First-principles data

crystal & case & functional & quadrupole coupling eQVzz/h of ⁶⁹Ga [MHz] & net spin on the atom (in its Voronoi cell) [electrons] \\
\hline
wurtzite gallium nitride & interstitial Co, charge +2, spin 3/2, about C3v symmetry, nucleus: Ga with 4 N at 1.84 to 2.09 Å and 1 Co at 2.33 Å, 2.33 Å from the atom with the most spin, mean of 3 alike & r2SCAN on HSE06 geometries & -51.0 & -0.005 \\